Calculated properties

We ran r2SCAN+rVV10 on monoclinic (P21/c) HfO2 with Mg on 3.12% of the cation sites, compensating vacancies on 1.56% of the O sites and uncompensated vacancies on 3.12% of the O sites (stress-free, one quasi-random Hf31MgO61 cell) and found that its average Born effective charge of Mg is 2.36 e, its average Born effective charge of Hf is 5.01 e and its average Born effective charge of O is -2.59 e.